With r²SCAN+rVV10, we obtain for C₂₂H₂₈I₂N₄Ni in P-1 a field gradient Vzz (Ni) of -10.7 ×10²¹ V/m², a field gradient's asymmetry (Ni) of 0.99, a quadrupole coupling size (Ni) of 41.8 MHz, a highest NQR line (Ni) of 24.1 MHz, a field gradient Vzz (I) of 52.8 ×10²¹ V/m² and a field gradient's asymmetry (I) of 0.25.
Calculations on LiTl2LaBr6 in P21/c with r²SCAN+rVV10 yield an electrons per atom (filled shells, Tl 6s) of 2.0, a band centre from the valence band top (filled shells, Tl 6s) of -3.15 eV, an electrons per atom (filled shells, Tl 6p) of 0.8, an electrons per atom (filled shells, La 5d) of 1.6, an electrons per atom (filled shells, La 4f) of 0.2 and a band centre from the valence band top (filled shells, La 4f) of -1.08 eV.
Calculations on Ba2Sn2Sb3 in C2/m with r²SCAN+rVV10 yield a mean Bader basin volume (Ba) of 29.6 Å³, a mean Bader basin volume (Sn) of 31.6 Å³ and a mean Bader basin volume (Sb) of 42.1 Å³.
With r²SCAN, we obtain for Y5Sn4 in P63/mcm a wavelength (dip in reflectance) of 420 nm and a reflectance (dip in reflectance) of 40 %.
With r²SCAN+U shifted to the HSE06 gap, we obtain for Ba₂V₂F₁₁ in P3₂ a refractive index at long wavelengths of 1.53, an electronic permittivity of 2.36, a refractive index at 589 nm of 1.41, a birefringence at long wavelengths of 0.005, a birefringence at 589 nm of 0.150 and an onset of direct absorption at 1 per μm of 1.91 eV.
With r²SCAN+U, we obtain for Li₄Fe₃GaO₈ in R-3m a magnetic moment of 0.00 μB/atom.
With r²SCAN, we obtain for Ni₅RhCu₂ in Immm a mean Bader charge (Ni) of 0.04 e, a mean Bader charge (Rh) of -0.37 e and a mean Bader charge (Cu) of 0.09 e.
With r²SCAN, we obtain for Sc₂Zn₅Ga in Cmcm a formation energy of -0.37 eV/atom.
Calculations on Pt2Mo-type VNi₂ with r²SCAN yield a computed band gap of 0.00 eV.
Calculations on AgMnBrCl6 in C2 with r²SCAN+U+rVV10 yield a mean Bader charge (Ag) of 0.85 e, a mean Bader charge (Mn) of 1.59 e, a mean Bader charge (Br) of 0.22 e and a mean Bader charge (Cl) of -0.44 e.
With r²SCAN+rVV10, we obtain for C₁₂H₆N₂O₄Pb in Pmn2₁ a hole mass (along a) of 1.5 m_e, a hole mass (along c) of 2.7 m_e and a hole mass (along b) of 3.0 m_e.
With r²SCAN, we obtain for Ca₂CmO₄ in Pbam a nearest neighbours (Cm–O) of 2.12 Å and a nearest neighbours (Ca–O) of 2.27 Å.
Calculations on SrRu2C2 in Fddd with r²SCAN yield an absorption of a small sphere in water (400 to 700 nm) of 12 μm²/μm³ and an absorption of a small sphere in water (700 to 1350 nm) of 4.7 μm²/μm³.
Calculations on CaTiO₃ in R-3 with r²SCAN yield an electron mass (in the ab plane) of 3.0 m_e and an electron mass (along c) of 11 m_e.
With r²SCAN, we obtain for Sc₂AuZn₂ in I4mm an interband ε2 (3 eV) of 16 and an interband ε2 (5 eV) of 7.5.
With r²SCAN, we obtain for Y2AlS in Cmcm (remark: metallic, and in good metals electrons carry most of the heat) a bulk over shear modulus of 2.21, a longitudinal sound speed of 5.26 km/s, a transverse sound speed of 2.79 km/s, a mean sound speed of 3.12 km/s, a Debye temperature of 326 K and a minimum lattice thermal conductivity of 0.74 W/(m K).
With HSE, we obtain for Tl₃Tb₂HoTe₆ in C2/m (remark: 4f levels left out) a computed band gap of 0.94 eV.
With r²SCAN, we obtain for NiIr₅ in Cmmm a Curie Weiss temperature of 101 K.
With r²SCAN+U, we obtain for BiCo₃O₈ in P2₁ a magnetic moment of 0.00 μB/atom.
Calculations on ScPtP in Pnma with HSE yield a computed band gap with spin-orbit coupling of 0.00 eV.
Calculations on Mg₂Pt₄Cu₃ in C2/m with r²SCAN yield a reflectance (450 nm) of 59 %, a reflectance (550 nm) of 63 %, a reflectance (633 nm) of 64 % and a reflectance (650 nm) of 65 %.
Calculations on TaVRh₂ in P4/mmm with r²SCAN yield an electrons per atom (filled shells, Ta 5d) of 3.9, a band centre from the Fermi level (filled shells, Ta 5d) of -3.05 eV, an electrons per atom (filled shells, V 3d) of 3.8, a band centre from the Fermi level (filled shells, V 3d) of -1.93 eV, an electrons per atom (filled shells, Rh 4d) of 8.2 and a band centre from the Fermi level (filled shells, Rh 4d) of -3.25 eV.
Calculations on Ba₅Ga₂As₆ in Pbam with r²SCAN+rVV10 yield a formation energy of -1.11 eV/atom.
Calculations on Ba3Zn2As2P2 in C2/m with r²SCAN+rVV10 yield a formation energy of -1.03 eV/atom.